Simulation summary

According to LDA, a neutral interstitial H atom in SnCaNa2Br6 [R3] (30-atom cell) has a total magnetic moment per cell of 1 μ_B and a highest spin moment of any atom of 0.318 μ_B.